First-principles data

PbAg2SnS4 [I222], on the lattice of CaAg2SnS4 by DFT-HSE06 -> calculated band gap 1.8 eV
neon [Fm-3m, #225], at 4 GPa by evGW0@r²SCAN -> calculated band gap 21.0 eV; vs measured: Ne (solid, Fm-3m) at ambient pressure: band gap = 21.58 eV
lutetium oxyfluoride [R-3m, #166] by DFT-HSE06 -> calculated band gap 6.9 eV
C15H26O3S [P1], at 1.5 GPa by r²SCAN+D3(BJ) -> calculated band gap 4.8 eV
Cd5S2Se2Te [P1, #1], Cm order with 58% unlike pairs by DFT-r2SCAN -> calculated band gap 0.0 eV
Co6PtGe4 [P3m1, #156] by HSE12 -> calculated band gap 0.0 eV
Zr2N2O [I4/mmm, #139], +2% biaxial strain in the (100) plane by GLLB-SC -> calculated band gap 3.6 eV
zinc oxide, -2.4% biaxial strain in the (10-10) plane by PBEsol+D3(BJ) -> calculated band gap 0.7 eV; vs measured: unstrained ZnO (wurtzite, P63mc): band gap = 3.2 eV